gaseous AuMe3(NCMe), NCMe: acetonitrile by PBE0-D3(BJ) → shortest Au-C distance (centre to ligand) 2.015 Å, longest Au-C distance (centre to ligand) 2.105 Å, Au-N distance (centre to ligand) 2.092 Å, intrinsic atomic orbital charge on the central Au 1.01 e, Bader charge on the central Au 0.54 e
gaseous AuMe(C2H4)⁺, doublet, cation of: (ethylene)(methyl)gold by ωB97X-D3(BJ) → shortest Au-C distance (center to ligand) 2.143 Å, longest Au-C distance (center to ligand) 2.269 Å, C-Au-C2H4 angle 178 degrees